Computed values

With SevenNet-l3i5 (machine-learned potential), we obtain for Na$_6$Cl$_5$Br in Cmmm (-0.5% biaxial strain in the (010) plane) a volume of 23.6 Å3/atom.